ScHfCoZn (No. 99), (110)-oriented surface, slab thickness = 6.7 Å / GGA-PBEsol / WF: 3.90 eV
MgAg3Zn3, (0001)-oriented film, about 9 Å thick, orientation given in the ordered crystal's axes, with mercury in place of the outermost silver / GGA-PBEsol / WF: 4.37 eV
ordered Pb2CdS1.5Se1.5 (No. 12), (010)-oriented surface, slab thickness = 6.2 Å / MS1 / WF: 4.33 eV
ScNi5Al4 (No. 123), (110)-oriented surface, slab thickness = 6.1 Å / r²SCAN / WF: 4.41 eV
IrNiSi (No. 216), (110)-oriented surface, slab thickness = 7.7 Å / BLYP / WF: 4.72 eV
ordered Cs0.5Na2.5Bi (No. 156), (11-20)-oriented surface, slab thickness = 13.6 Å / GGA-PBEsol (remark: doubtful) / WF: 3.12 eV
Hf8Al (No. 139), (001)-oriented surface, slab thickness = 8.5 Å / GGA-PBEsol / WF: 4.01 eV
LaNiGeN (No. 129), (100)-oriented surface, slab thickness = 3.8 Å / optB88-vdW / WF: 2.79 eV
Pd2Ni3GeSi3 (Amm2), (010) surface, 21.5 Å film / HSE / WF: 4.83 eV
Sr2Au3Ag (No. 8), (010)-oriented surface, slab thickness = 7.1 Å / r2SCAN+SOC / WF: 3.46 eV
Pd5Sn, (110)-oriented film, approximately 9 Å thick, {111} in cubic notation, with platinum replacing the outermost palladium / GGA-PBEsol / WF: 5.41 eV
ZrGa2Al (No. 119), (100)-oriented surface, slab thickness = 7.7 Å / MS-B86bl / WF: 4.16 eV
Ca2RuZn6 (No. 164), (0001)-oriented surface, slab thickness = 5.8 Å / HISS / WF: 3.70 eV
PbTe3 (No. 129), (100)-oriented surface, slab thickness = 8.9 Å / HSE / WF: 4.59 eV
Ag2In, (101)-oriented film, approximately 8 Å thick, {610} in cubic notation, with bismuth replacing the outermost indium / GGA-PBEsol / WF: 4.20 eV
ScBiSe (P4/nmm), (110) surface, 10.8 Å film / GGA-PBEsol / WF: 3.70 eV
TaNiAl2 (No. 123), (110)-oriented surface, slab thickness = 10.0 Å / TASK / WF: 4.15 eV
HfN (No. 194), (10-10)-oriented surface, slab thickness = 8.1 Å / r²SCAN / WF: 3.94 eV; vs measured: HfN (Fm-3m): work function 3.7 eV
TiTaZnC (R3m), (11-20) surface, 4.6 Å film / r²SCAN / WF: 3.64 eV
Rh2ZnIn2 (No. 127), (100)-oriented surface, slab thickness = 6.5 Å / r2SCAN+SOC / WF: 4.27 eV
CoAgAl2 (No. 119), (100)-oriented surface, slab thickness = 7.3 Å / r2SCAN+rVV10 / WF: 4.35 eV
Au2Ga2Sn (No. 194), (0001)-oriented surface, slab thickness = 19.1 Å / r²SCAN / WF: 4.18 eV
HfZrS2Se2, As substituting for S (next to 2 Hf and 1 Zr) in a sheet, 1 in 12 / GGA-PBEsol (remark: doubtful) / WF: 5.86 eV
CeSn (No. 194), (10-10)-oriented surface, slab thickness = 11.3 Å / HSE / WF: 2.46 eV